First-principles data

Q: What does PBEsol on rescaled r2SCAN geometries give for a freestanding [001]-oriented nanowire, 0.48 nm in diameter, of Ni₂Si (dinickel silicide) in No. 62 (12 atoms per unit cell, composition Ni₈Si₄, T = 300 K, transport along the wire axis) (remark: not checked against measurements; functionals differ widely on its moments; its moments gain little, and may vanish with more k-points)?
A: The ballistic electrical conductance for a chemical potential shift of -0.2 eV is 3.13 G₀, the ballistic electrical conductance for a chemical potential shift of -0.1 eV is 3.17 G₀, the ballistic electrical conductance for a chemical potential shift of +0.1 eV is 2.08 G₀ and the ballistic electrical conductance for a chemical potential shift of +0.2 eV is 2.46 G₀.